Simulation summary

Formula & Case & Functional & Remark & Bulk-referenced ionization potential of the positively polarized surface [eV] & Ionisation potential from the bulk valence band maximum at the negatively polarised face [eV] \\
\hline
a free-standing (001) film of 4 cation layers cut from polar orthorhombic (Pca21) Hf0.5Zr0.5O2 & polar axis c, Hf and Zr in alternate planes, with 2 H2O taken up on each face per 26 Å² cell & r²SCAN+rVV10 & the same calculation in HSE06 missed its lab check; it may have no barrier to the lower form; sensitive to the arrangement of H; only metastable; the k-mesh can miss a band edge & 4.80 & 5.37 \\